Computed values

- the reactant complex of the gas-phase ligand exchange Ti(N(CH3)2)4 + AlI3 → Ti(N(CH3)2)3I + Al(N(CH3)2)I2, singlet: PW6B95-D3(BJ)//ωB97X-D3(BJ) (remark: not checked against measurements) enthalpy at 298 K relative to the separated reactants -184.7 kJ/mol
- pre-reactive complex for the oxidative addition reaction PtCl2(CO) + HF → PtHCl2F(CO) in the gas phase, spin-zero state: PW6B95-D3(BJ)//ωB97X-D3(BJ) (remark: not checked against measurements) enthalpy at 298 K relative to the separated reactants -69.3 kJ/mol
- the product complex of the gas-phase protolysis Nb(N(CH3)2)5 + CH3CH(CH3)OH → Nb(CH3CH(CH3)O)(N(CH3)2)4 + HN(CH3)2, singlet: r2SCAN-D4//ωB97X-D3(BJ) (remark: not checked against measurements) enthalpy at 298 K relative to the separated reactants -101.4 kJ/mol
- product complex (PC) for Pt(NH2)3F3 + NH3 → Pt(NH2)4F2 + HF (protolysis, gas phase), spin-zero state: ωB97M-V//ωB97X-D3(BJ) (remark: not checked against measurements; spin-contaminated) enthalpy at 298 K relative to the separated reactants -66.8 kJ/mol
- the reactant complex of the gas-phase protolysis SiH(N(CH3)2)(OH)2 + H2O → Si(N(CH3)2)(OH)3 + H2, singlet: ωB97M-V//ωB97X-D3(BJ) (remark: not checked against measurements) enthalpy at 298 K relative to the separated reactants -29.4 kJ/mol
- pre-reaction complex of the gas-phase protolysis Ta(CH3O)3Cl2 + CH3OH → Ta(CH3O)4Cl + HCl, spin-zero state: r2SCAN-D4//ωB97X-D3(BJ) (remark: not checked against measurements) enthalpy at 298 K relative to the separated reactants -75.4 kJ/mol
- reactant complex of the gas-phase abstraction Rh(EtCp)(chd) + OH → Rh(cyclo[C(CHCH3)CHCHCHCH])(chd) + H2O, doublet; chd: 1,3-cyclohexadiene: r2SCAN-D4//ωB97X-D3(BJ) (remark: not checked against measurements) enthalpy at 298 K relative to the separated reactants -155.5 kJ/mol
- the product complex of the gas-phase ligand exchange YCp3 + AlCl3 → YCp2Cl + AlCpCl2, singlet: ωB97M-V//ωB97X-D3(BJ) (remark: not checked against measurements) enthalpy at 298 K relative to the separated reactants -138.0 kJ/mol
- post-reaction complex of the ligand exchange InHCl2 + SiH4 → InH2Cl + SiH3Cl in the gas phase, spin-zero state: ωB97M-V//ωB97X-D3(BJ) (remark: not checked against measurements) enthalpy at 298 K relative to the separated reactants -11.4 kJ/mol
- reactant complex of the gas-phase ligand exchange ScCp2Cl + Al(CH3)3 → Sc(CH3)CpCl + Al(CH3)2Cp, spin-zero state: PW6B95-D3(BJ)//ωB97X-D3(BJ) (remark: not checked against measurements) enthalpy at 298 K relative to the separated reactants -120.7 kJ/mol
- the reactant complex of the gas-phase ligand exchange ReF6 + AlH(CH3)2 → ReHF5 + Al(CH3)2F, doublet: r2SCAN-D4//ωB97X-D3(BJ) (remark: not checked against measurements; strong spin-orbit coupling is left out) enthalpy at 298 K relative to the separated reactants -33.3 kJ/mol
- pre-reaction complex of the gas-phase protolysis MoI4 + (CH3)2NNH2 → Mo(CH3N(CH3)NH)I3 + HI, 2S+1 = 3: PW6B95-D3(BJ)//ωB97X-D3(BJ) (remark: not checked against measurements) enthalpy at 298 K relative to the separated reactants -85.4 kJ/mol
- reactant complex of the gas-phase abstraction Ti(CH3)2Cp2 + H → Ti(CH2)(CH3)Cp2 + H2, S = 1/2: PBE0-D3(BJ)//ωB97X-D3(BJ) (remark: not checked against measurements) enthalpy at 298 K relative to the separated reactants -1.7 kJ/mol
- the reactant complex of the gas-phase protolysis Hf(NH2)2I2 + NH3 → Hf(NH2)3I + HI, singlet: ωB97M-V//ωB97X-D3(BJ) (remark: not checked against measurements) enthalpy at 298 K relative to the separated reactants -87.2 kJ/mol
- product complex of the gas-phase protolysis Hf(N(CH3)2)4 + CH3CH(CH3)OH → Hf(CH3CH(CH3)O)(N(CH3)2)3 + HN(CH3)2, spin-zero state: PBE0-D3(BJ)//ωB97X-D3(BJ) (remark: not checked against measurements) enthalpy at 298 K relative to the separated reactants -135.2 kJ/mol
- reactant complex of the gas-phase ligand exchange ScCp3 + AlCl3 → ScCp2Cl + AlCpCl2, spin-zero state: PBE0-D3(BJ)//ωB97X-D3(BJ) (remark: not checked against measurements) enthalpy at 298 K relative to the separated reactants -115.3 kJ/mol
- product complex (PC) for WH3F3 + H2 → WH4F2 + HF (protolysis, gas phase), spin-zero state: PBE0-D3(BJ)//ωB97X-D3(BJ) (ωB97X-V for some structures) (remark: not checked against measurements) enthalpy at 298 K relative to the separated reactants 93.9 kJ/mol
- reactant complex of the gas-phase oxidative addition Rh(MeCp) + PH3 → RhH(MeCp)(PH2), 2S+1 = 3: r2SCAN-D4//ωB97X-D3(BJ) (remark: not checked against measurements) enthalpy at 298 K relative to the separated reactants -186.0 kJ/mol
- product complex of the gas-phase protolysis Hf(N(CH3)2)3Cp + HCOOH → Hf(N(CH3)2)2(HCOO)Cp + HN(CH3)2, spin-zero state: ωB97M-V//ωB97X-D3(BJ) (remark: not checked against measurements) enthalpy at 298 K relative to the separated reactants -158.1 kJ/mol
- post-reaction complex of the ligand exchange SnH3(CH3) + AlH3 → SnH4 + AlH2(CH3) in the gas phase, spin-zero state: PBE0-D3(BJ)//ωB97X-D3(BJ) (remark: not checked against measurements) enthalpy at 298 K relative to the separated reactants -51.3 kJ/mol
- reactant adduct in the vapor-phase ligand-exchange step NiCl2 + SiH(CH3)3 → NiHCl + SiCl(CH3)3, 2S+1 = 3: ωB97M-V//ωB97X-D3(BJ) (remark: not checked against measurements) enthalpy at 298 K relative to the separated reactants -59.8 kJ/mol
- intermediate of the gas-phase ligand exchange Zr(N(CH3)2)4 + SiH2Cl2 → Zr(N(CH3)2)3Cl + SiH2ClN(CH3)2, on the singlet surface, new bonds made with the old ones still present: PW6B95-D3(BJ)//ωB97X-D3(BJ) (remark: not checked against measurements) enthalpy at 298 K relative to the separated reactants -63.8 kJ/mol
- the reactant complex of the gas-phase ligand exchange RhCl(CO)2 + BBr3 → RhBr(CO)2 + BBr2Cl, singlet: PW6B95-D3(BJ)//ωB97X-D3(BJ) (remark: not checked against measurements) enthalpy at 298 K relative to the separated reactants -71.2 kJ/mol
- reactant complex of the gas-phase ligand exchange YCp3 + AlH3 → YHCp2 + AlH2Cp, spin-zero state: PBE0-D3(BJ)//ωB97X-D3(BJ) (remark: not checked against measurements) enthalpy at 298 K relative to the separated reactants -57.5 kJ/mol
- reactant adduct in the vapor-phase ligand-exchange step In(CH3)3 + SiCl(CH3)3 → In(CH3)2Cl + Si(CH3)4, spin-zero state: ωB97M-V//ωB97X-D3(BJ) (remark: not checked against measurements) enthalpy at 298 K relative to the separated reactants -29.6 kJ/mol
- reactant complex of the gas-phase ligand exchange TaCp(CO)4 + Al(CH3)3 → Ta(CH3)(CO)4 + Al(CH3)2Cp, spin-zero state: r2SCAN-D4//ωB97X-D3(BJ) (remark: not checked against measurements) enthalpy at 298 K relative to the separated reactants -35.5 kJ/mol
- the reactant complex of the gas-phase oxidative addition Cu(acac) + CH3OH → CuH(CH3O)(acac), singlet; acac: acetylacetonate: PW6B95-D3(BJ)//ωB97X-D3(BJ) (remark: not checked against measurements) enthalpy at 298 K relative to the separated reactants -68.6 kJ/mol
- the product complex of the gas-phase abstraction WCl5 + GeH3 → WCl4 + GeH3Cl, triplet: PW6B95-D3(BJ)//ωB97X-D3(BJ) (remark: not checked against measurements; strong spin-orbit coupling is left out) enthalpy at 298 K relative to the separated reactants -184.0 kJ/mol
- product complex of the gas-phase ligand exchange Ni(tmeda)Cl2 + SiH2I2 → Ni(tmeda)ClI + SiH2ClI, triplet; tmeda: tetramethylethylenediamine: PBE0-D3(BJ)//ωB97X-D3(BJ) (remark: not checked against measurements) enthalpy at 298 K relative to the separated reactants -52.6 kJ/mol
- reaction intermediate of WH3F3 + AlH3 → WH4F2 + AlH2F (ligand exchange, gas phase), on the singlet surface, new bonds made with the old ones still present: PBE0-D3(BJ)//ωB97X-D3(BJ) (remark: not checked against measurements) enthalpy at 298 K relative to the separated reactants -168.5 kJ/mol
- the product complex of the gas-phase protolysis WCl6 + (CH3)3CNH2 → W((CH3)3CNH)Cl5 + HCl, singlet: PW6B95-D3(BJ)//ωB97X-D3(BJ) (remark: not checked against measurements) enthalpy at 298 K relative to the separated reactants 30.6 kJ/mol
- the reactant complex of the gas-phase protolysis HfHF3 + H2 → HfH2F2 + HF, singlet: PW6B95-D3(BJ)//ωB97X-D3(BJ) (remark: not checked against measurements) enthalpy at 298 K relative to the separated reactants -2.0 kJ/mol